DFT results

Formula  Space group  Functional  Remark  Total energy per atom referenced to the 2H (trigonal prismatic) polymorph [meV per atom]
tungsten(IV) selenide  P63mc  HISS  doubtful: it includes the strain energy of another functional's geometry  3.73